{"formula": "MgZnGeO4", "sg": "P4122, #91", "xc": "DFT (r2SCAN)", "2p-projected electron count per O site in the occupied bands": 5.2, "occupied O 2p band center relative to the valence band maximum [eV]": -2.39}
{"formula": "Nb12IrSn3", "sg": "Pmmm", "xc": "DFT (r2SCAN)", "4d-projected electron count per Nb site in the occupied bands": 4.3, "mean energy of the filled niobium 4d states measured from the Fermi level [eV]": -2.02, "5d-projected electron count per Ir site in the occupied bands": 7.7, "mean energy of the filled iridium 5d states measured from the Fermi level [eV]": -3.49, "5s-projected electron count per Sn site in the occupied bands": 1.2, "mean energy of the filled tin 5s states measured from the Fermi level [eV]": -8.51}
{"formula": "ScZr2Sb", "sg": "Cmcm", "xc": "DFT (r2SCAN)", "3d-projected electron count per Sc site in the occupied bands": 1.8, "mean energy of the filled scandium 3d states measured from the Fermi level [eV]": -1.74, "4d-projected electron count per Zr site in the occupied bands": 3.2, "mean energy of the filled zirconium 4d states measured from the Fermi level [eV]": -1.49, "5s-projected electron count per Sb site in the occupied bands": 1.5, "mean energy of the filled antimony 5s states measured from the Fermi level [eV]": -10.09}
{"formula": "La3Ni3Sb4", "sg": "I-43d, #220", "xc": "DFT (r2SCAN)", "5d-projected electron count per La site in the occupied bands": 2.3, "mean energy of the filled lanthanum 5d states measured from the Fermi level [eV]": -2.36, "4f-projected electron count per La site in the occupied bands": 0.2, "mean energy of the filled lanthanum 4f states measured from the Fermi level [eV]": -1.42, "3d-projected electron count per Ni site in the occupied bands": 8.9, "mean energy of the filled nickel 3d states measured from the Fermi level [eV]": -1.40}